| compound | space group | case | theory | remark | result |
|---|---|---|---|---|---|
| In3Ga3S2Se4 | #156 | neutral V_Ga (site 2 of 3), 36-atom cell | DFT (LDA) | doubtful | net spin moment of the cell 0.000 μB; largest spin moment on one atom 0.000 μB |
| Sr2As | #139 | neutral As_i, 30-atom cell | r2SCAN+D3(BJ) | doubtful | net spin moment of the cell 0.110 μB; largest spin moment on one atom 0.053 μB |
| stibioclaudetite (SbAsO3) | P21/c | Pb substituting for Sb, 1 in 8 | MVS | - | net spin moment of the cell 1.034 μB; largest spin moment on one atom 0.220 μB |
| Sb2Se2Te | #166 | Pt_Sb, 1 in 26 | DFT (PBEsol) | doubtful | net spin moment of the cell 0.480 μB; largest spin moment on one atom 0.094 μB |
| Hf3Rh2Co | #123 | Ir_Rh, 12.5% Ir | MS-B86bl | doubtful | net spin moment of the cell 5.548 μB |
| Ti3InN | #166 | Se_N, 1 in 7 | DFT (r2SCAN) | doubtful: the moment doesn't fit the electron count, so bands are partly filled on this k-mesh | net spin moment of the cell 3.507 μB; largest spin moment on one atom 0.467 μB |
| strontium orthostannate (Sr2SnO4) | #138 | As_Sn, 1 in 4 | r2SCAN+rVV10 | doubtful | net spin moment of the cell 0.111 μB; largest spin moment on one atom 0.023 μB |
| W2Mo2S7Te | Pm | Bi substituting for Mo (next to 5 S and 1 Te), 1 in 4 | r2SCAN+D3(BJ) | doubtful | net spin moment of the cell 0.275 μB; largest spin moment on one atom 0.107 μB |
| Pb2TiSnO6 | #146 | In_Pb (site 2 of 2), 1 in 8 | DFT (PBEsol) | doubtful: it relaxed to a cell whose proportions differ from the given one's by over 8% | net spin moment of the cell 0.556 μB; largest spin moment on one atom 0.091 μB |
| MgY2O4 | #74 | Hf_Y (6-fold site), 1 in 8 | SOGGA11 | doubtful | net spin moment of the cell 0.000 μB; largest spin moment on one atom 0.000 μB |
| cubic barium stannate | - | Ru_Sn, 1 in 8 | vdW-DF-cx | - | net spin moment of the cell 2.074 μB; largest spin moment on one atom 1.399 μB |
| TiPdPb | #216 | neutral Pb_Pd, 24-atom cell | DFT (PBEsol) | doubtful: the moment doesn't fit the electron count, so bands are partly filled on this k-mesh | net spin moment of the cell 0.658 μB; largest spin moment on one atom 0.066 μB |
| NiBF5 | #15 | Cl_F (site 1 of 3), 1 in 20 | DFT (PBEsol) | not the ground state | net spin moment of the cell 8 μB; largest spin moment on one atom 1.698 μB |
| dicalcium aluminate (Ca2Al2O5) | #69 | Ge_Al (4-fold site), 1 in 8 | AK13 | - | net spin moment of the cell 1 μB; largest spin moment on one atom 0.329 μB |
| MnZnSnSe4 | Imma | neutral Se interstitial, 28-atom cell | HISS | - | net spin moment of the cell 19.75 μB; largest spin moment on one atom 4.586 μB |
| wolframite-type indium vanadate | - | P_O (2-fold site), 3.12% P | hybrid DFT (HSE06) | - | net spin moment of the cell 1 μB; largest spin moment on one atom 0.965 μB |